r²SCAN run on F at the Σ5 [001] symmetric tilt grain boundary with (210) boundary plane in fcc Ir, replacing Ir, 1.21 solute atoms per nm² finished: minimum F-Ir distance = 2.02 Å, Bader charge on the fluorine solute = -0.66 e, increase in normal expansion over the pure, solute-free grain boundary = -0.05 Å